formula	space group	functional	remark	magnetization M [Bohr magnetons per atom]
La2Sc2O	P4/mmm	r2SCAN	-	0.00
ZnBe2S3	Cmc21, #36	HSE06	-	0.00
CaTi2SnO6	R3, #146	r2SCAN	-	0.00
tellurium dioxide (TeO2)	Pbcn, #60	HSE06	-	0.00
C20H56Br	Cmm2, #35	r2SCAN+rVV10	-	0.00
Cu6ThO8	Fm-3m, #225	r2SCAN+U	-	0.00
Tm3S4	C2/m, #12	r2SCAN	4f moments left out	0.00
Zn7CoTe8	P-4m2, #115	r2SCAN+rVV10	-	0.00
InGa3O4(OH)4	Pm, #6	r2SCAN	-	0.00
vanadium disulfide (VS2)	I-42d, #122	r2SCAN	-	0.33
titanium monoxide (TiO)	P-62m, #189	r2SCAN+U	-	0.00
Ge2S3	P63/mmc, #194	vdW-DF-cx	-	0.00